Computed values

We ran DFT (LDA) on the (100) surface of Ti2Co2Cu (space group P4/mbm) (10.0 Å film) (remark: doubtful: it includes the strain energy of another functional's geometry) and found that its surface formation energy is 2.82 J/m^2.

When a (100) slab of Zr₂PdH₂ (thickness ≈ 8 Å, F substituted for the outermost H) is calculated with DFT-PBEsol, the E_vac − E_F is 3.69 eV.

We ran rev-vdW-DF2 on a V_Ca⁰ center in BaCaGa₂Si₂ (space group No. 194) (36 atoms/cell) and found that its density of states within about 0.4 eV of the Fermi energy is 0.354 states/eV per atom.

We ran DFT (r2SCAN) on a Ga_Si center (site 3 of 3) in Si₇CGe₆ (space group No. 146) (1-in-14 replacement) and found that its substitutional energy is 0.52 eV.

When BaSnNb₂O₈ (space group No. 12) is calculated with DFT-PBEsol (remark: doubtful), the harmonic average of the effective mass of holes over crystal directions is 1.747 m0.

When the (100) surface of InGa4As2Sb3 (space group I-4m2) (6.4 Å film) is calculated with hybrid DFT (HSE06), the calculated direct gap E_g,dir is 0.626 eV.

When a V_Al⁰ center in La₃TiAl₂O₉ (space group No. 65) (30-atom supercell, referenced to the pure elements) is calculated with MACE-MPA-0 (machine-learned potential), the energy of formation is 5.51 eV.

We ran optB88-vdW on a (001) slab of La₂SnO (about 9 Å thick, orientation given in the ordered crystal's axes, with lutetium in place of the outermost lanthanum) and found that its density of states within about 0.2 eV of the Fermi energy is 0.290 states/eV per atom.

We ran DFT-PBEsol on a Hf_Ti center in Zr₃Ti₃GaSb₂ (space group No. 189) (11.1% Hf-doped) and found that its density of states within about 0.4 eV of the Fermi energy is 0.583 states/eV per atom.

When a neutral V vacancy in HfTiV8Si6 (space group C2) (32-atom cell) is calculated with DFT-PBEsol, the density of states within about 0.4 eV of the Fermi energy is 0.801 states/eV per atom.

When a (100) slab of LaNiRhSn₂ (space group No. 129) (6.6 Å thick film) is calculated with r2SCAN+rVV10, the surface formation energy is 1.47 J/m^2.

When a V_Pt⁰ center (12-fold site) in CaPt₃P (space group No. 12) (30-atom supercell, referenced to the pure elements) is calculated with DFT (r2SCAN), the energy of formation is 1.31 eV.